Crystal & System & Theory & Shortest C-Ru distance [Å] & Bader charge of the C solute [e] & Voronoi volume of the C solute [Å³] \\
\hline
C atom in an interstitial site of the asymmetric 70° (10 -6 -4 1)/(8 -6 -2 -9) GB in hcp Ru & site ranked 3 of 94 by stability with a machine-learned interatomic potential (1 = most stable), 0.99 solute atoms/nm² & r²SCAN & 1.96 & -0.79 & 10.2 \\